DFT results

1. amorphous Al$_{2}$O$_{3}$ film surface with an areal OH density of 7.2/nm², reaction Mo(CO)6 → Mo(CO)5* + CO at a full inhibitor layer of trichloro(propyl)silane (bound by Si(nPr)Cl3 + H* → SiC3H7Cl2* + HCl; 2.7 per nm²), less one molecule per cell,, 1.11 nm² cell: r²SCAN+rVV10 (remark: not checked against measurements; one patch of a glass that a learned potential made; the slab has a lower form) reaction energy (from the separated reactants to the adsorbed products) 0.10 eV
2. isolated V⁰–Ni⁰ atom pair, lowest electronic state found, relative to the separate atoms: scalar-relativistic PBE0 (remark: not checked against measurements) interaction energy (0.2 Å apart) 11725.5 eV, interaction energy (0.25 Å apart) 7110.9 eV, interaction energy (0.3 Å apart) 4564.0 eV, interaction energy (0.35 Å apart) 3092.6 eV, interaction energy (0.4 Å apart) 2193.5 eV, interaction energy (0.45 Å apart) 1573.7 eV